DFT results

An O atom (bonded to 1 In and 2 Ga; 3.14 Å from the defect) at an O vacancy holding one H (charge -1; as H on metal; the missing O was bonded to 1 Ga and 2 Zn; nearest metals Zn at 1.6 Å, Ga at 1.7 Å, Zn at 2.1 Å, Zn at 2.8 Å and Zn at 3.7 Å) in low-density a-InGaZnO4 model with ρ = 5.24 g·cm⁻³ was studied in DFT-r2SCAN (remark: not checked against measurements; a learned potential made the glass; it may ionize in a larger cell; metals trap two of the electrons, and in HSE06 such forms are almost never as stable as charge +1; without the cell's charged background, about 0.2 eV higher per unit of positive charge; with the core hole its sign may differ), where its initial-state O 1s binding-energy shift (relative to its element's mean in the defect-free film) equals 0.06 eV and its initial-state O 1s binding-energy shift (relative to the same atom without the defect) equals -0.27 eV.